Calculated properties

MgCoGa (I4mm) by PBEsol+SOC → density of states within about 0.2 eV of the Fermi level 0.496 states/eV per atom, largest spin moment on one atom 0.490 μB, largest orbital moment on one atom, in size 0.027 μB
Ga₂AlNAs₂ (I4̄m2) by PBEsol → lowest optical phonon at the zone centre (negative if imaginary) 70.94 cm⁻¹
SrAg₂Se₂ (R3̄m) by N12 → calculated band gap 0.00 eV
Ta₄Cu₃ (P6/mmm) by HSE06 → bulk modulus 191 GPa